Sc₃As₂Te (P6₃/mmc), neutral Va(As) defect, 48-atom host supercell, chemical potentials taken from the elemental phases
functional: PET-OMAD-S (machine-learned potential)
formation energy: 3.91 eV

Ca₂ZnO₃ (Immm), neutral Va(O) defect (site 1 of 2), 30-atom host supercell, chemical potentials taken from the elemental phases
functional: PBEsol+D3(BJ)
remark: doubtful: it includes the strain energy of another functional's geometry
formation energy: 5.95 eV

Mg3PdGa2Al3 (P31m), neutral Ga vacancy, 27-atom cell, from the pure elements
functional: rMS-RPBEl
remark: doubtful: it includes the strain energy of another functional's geometry
formation energy: 1.21 eV

Hf₈Ga₂C₃N₃ (P3̄m1), neutral Cᵢ defect, 48-atom host supercell, chemical potentials taken from the elemental phases
functional: SevenNet-l3i5 (machine-learned potential)
formation energy: 0.62 eV

Cr₂Ir (Fd3̄m), neutral Va(Ir) defect, 24-atom supercell, Ir-rich conditions
functional: r2SCAN-L
remark: doubtful: it includes the strain energy of another functional's geometry
formation energy: 3.58 eV

Ca₂Rh₃Al (R3̄m), neutral Va(Al) defect, 24-atom host supercell, chemical potentials taken from the elemental phases
functional: rev-vdW-DF2
remark: doubtful: it includes the strain energy of another functional's geometry
formation energy: 3.08 eV

Ga₃B₂As₅ (Imm2), neutral Va(As) defect (next to 2 B and 2 Ga), 50-atom host supercell, chemical potentials taken from the elemental phases
functional: LDA
remark: doubtful: it includes the strain energy of another functional's geometry
formation energy: 3.05 eV

InNiSn (F-43m), neutral In-on-Ni antisite, 24-atom cell, from the pure elements
functional: PBEsol
formation energy: 1.93 eV

La₃ZnO (Imma), neutral Cᵢ defect, 30-atom host supercell, chemical potentials taken from the elemental phases
functional: LDA
remark: doubtful: it includes the strain energy of another functional's geometry
formation energy: 0.55 eV

Ti₄WIn₃ (P4/mmm), neutral Va(In) defect (13-fold site), 32-atom host supercell, chemical potentials taken from the elemental phases
functional: PBEsol
formation energy: 1.97 eV

Cd₂SnS₂Se (P3m1), neutral Va(Sn) defect, 24-atom host supercell, chemical potentials taken from the elemental phases
functional: PET-OMat-S+D3(BJ) (machine-learned potential)
formation energy: 1.31 eV

LaTiGe3 (P63/mmc), neutral B interstitial, 30-atom cell, from the pure elements
functional: PBEsol
formation energy: 2.50 eV